PdNiMo [Pmmn], neutral V$_{\mathrm{Ni}}$, Ni-rich conditions by r2SCAN → E$_{form}$ 2.08 eV
ZnThSe3 [Cmcm], neutral Se vacancy, Se-rich by r2SCAN → E$_{form}$ 3.04 eV
Na3HgRu4O12 [R3], neutral O vacancy, O-rich by r2SCAN → E$_{form}$ 1.98 eV
GaHf$_3$N [Cmcm], neutral V$_{\mathrm{N}}$, N-rich conditions by r2SCAN → E$_{form}$ 4.72 eV
Cs4Li4Cu2Ga2Se5S3 [C2], neutral Ga vacancy, Ga-rich by r2SCAN → E$_{form}$ 2.56 eV
ordered Ge$_{0.2}$Si$_{0.8}$ [I4$_1$/a], neutral V$_{\mathrm{Si}}$, Si-rich conditions by r2SCAN → E$_{form}$ 3.89 eV
Hf$_2$BC [Cmcm], neutral V$_{\mathrm{B}}$, B-rich conditions by r2SCAN → E$_{form}$ 2.72 eV
Be$_{10}$MgC$_4$N$_2$ [R$\bar{3}$m], neutral V$_{\mathrm{N}}$, N-rich conditions by r2SCAN → E$_{form}$ 5.90 eV